[derived from the RPA on formation and cohesion (on r2SCAN's orbitals)] monoclinic Sr6Ca7H26 [C2/m]: formation energy per H atom by the RPA = -0.77 eV